Calculated properties

At the PET-OMAD-S+D3(BJ) (machine-learned potential) level, Se in C2 shows a highest Γ-point phonon frequency of the simulation cell of 252.2 cm^-1.
According to PET-OMat-S (machine-learned potential), Na2Ag2Sb4Se7S in No. 8 has a highest Γ-point phonon frequency of the simulation cell of 222.0 cm^-1 and a mixing enthalpy with respect to R3m Ag4Sb4Se7S and R3m Na4Sb4Se7S of 8.428 meV atom⁻¹.
According to SevenNet-0 (machine-learned potential), HfZrTaNb2N5 in No. 44 has a highest Γ-point phonon frequency of the simulation cell of 506.7 cm^-1.
According to GGA-PBEsol, SiGeC2 in No. 8 has a highest Γ-point phonon frequency of the simulation cell of 823.8 cm^-1 and a mixing enthalpy with respect to P63mc SiC and P63mc GeC of 1.580 meV atom⁻¹.
At the GGA-PBEsol level, CeHf3O8 in No. 221 shows a highest Γ-point phonon frequency of the simulation cell of 677.3 cm^-1.
According to SevenNet-0 (machine-learned potential), CsKH2F4 in I422 has a highest Γ-point phonon frequency of the simulation cell of 1479 cm^-1.
At the PBE+D3(BJ) level, In2AsP in No. 115 shows a highest Γ-point phonon frequency of the simulation cell of 305.8 cm^-1 and a mixing enthalpy with respect to F-43m InP and F-43m InAs of 6.826 meV atom⁻¹.
At the GGA-PBEsol level, SiGeO4 in No. 1 shows a highest Γ-point phonon frequency of the simulation cell of 1085 cm^-1 and a mixing enthalpy with respect to P1 SiO2 and P1 GeO2 of 10.24 meV atom⁻¹.
According to GGA-PBE, Al3GaSb4 in No. 215 has a highest Γ-point phonon frequency of the simulation cell of 319.2 cm^-1 and a mixing enthalpy with respect to F-43m GaSb and F-43m AlSb of 2.577 meV atom⁻¹.
According to LAK, Al3Pb in Pm-3m has a highest Γ-point phonon frequency of the simulation cell of 203.7 cm^-1.
At the MACE-MPA-0+D3(BJ) (machine-learned potential) level, NaSbSe2 in No. 12 shows a highest Γ-point phonon frequency of the simulation cell of 200.5 cm^-1.
At the GGA-PBEsol level, Pb2HfTiO6 in No. 87 shows a highest Γ-point phonon frequency of the simulation cell of 801.8 cm^-1.